First-principles data

Calculations on Zn4Ta2O9 (space group Pbcn) with r²SCAN yield a hole mass (along b) of 1.4 m_e, a hole mass (along a) of 1.8 m_e and a hole mass (along c) of 1.8 m_e.
Calculations on SrCaFe2As2F2 (space group P4mm) with r²SCAN yield a hole mass (in the ab plane) of 0.51 m_e.
With r2SCAN+rVV10, we obtain for CsSn2Br5 (space group I4/mcm) a hole mass (in the ab plane) of 2.4 m_e and a hole mass (along c) of 4.3 m_e.
With r²SCAN, we obtain for Cs2PbF6 (space group P-3m1) a hole mass (in the ab plane) of 19 m_e and a hole mass (along c) of 14 m_e.
Calculations on ordered PbTe0.5Se0.5 (space group R-3m) with r2SCAN+rVV10 yield a hole mass (in the ab plane) of 0.15 m_e and a hole mass (along c) of 0.14 m_e.
With r²SCAN, we obtain for Ag3MnSc3S8 (space group R-3m) a hole mass (in the ab plane) of 0.58 m_e and a hole mass (along c) of 0.80 m_e.
With r²SCAN, we obtain for Gd6PoO12 (space group R-3) a hole mass (in the ab plane) of 4.2 m_e and a hole mass (along c) of 12 m_e.
With r2SCAN+rVV10, we obtain for NaHgNpCl6 (space group P312) a hole mass (in the ab plane) of 10 m_e and a hole mass (along c) of 9.3 m_e.